DFT results

A15 SnV$_3$ by PBE+D3 => net moment 0.00 μB per atom